Compound & System & Theory & Remark & Energy relative to 0.75 perovskite SrTiO3 + 0.25 perovskite LaAlO3 [meV per formula unit] \\
\hline
perovskite SrTiO3 with 2 La for Sr and 2 Al for Ti in 8 formula units & one quasi-random cell, stress-free & HSE06 on r2SCAN+rVV10 geometries & not checked against measurements & 37.2 \\